## substitutional Zn on the Si site near the a-SiO2/a-InGaZnO4 interface, model 2, 4-coordinated site (all O) in amorphous SiO2, 1.9 Å away from interface 2
TASK results
remark: one site in one model; a metastable level in HSE06; includes a wider rearrangement of the stack; not converged with the cell's size; the same calculation in HSE06 missed its lab check
transition level above valence band of amorphous InGaZnO4 (-1/-2): 0.68 eV